First-principles data

formula & case & theory & remark & quadrupole coupling C_Q of ⁶⁷Zn [MHz] & field-gradient asymmetry η \\
\hline
a-InGaZnO$_4$ & Zn atom (with a share of the trapped electrons; neighbours O at 2.03, 2.04, 2.09 and 2.26 Å; nearest metal In at 2.64 Å; 1.91 Å from the defect) at an O vacancy (charge 0; the missing O was bonded to 1 In, 1 Ga and 2 Zn; nearest metals In at 1.7 Å, Zn at 1.9 Å, Zn at 2.1 Å, Ga at 2.6 Å and In at 3.3 Å) & LAK on r2SCAN geometries & such values missed their lab check; a learned potential made the glass & -13.1 & 0.66 \\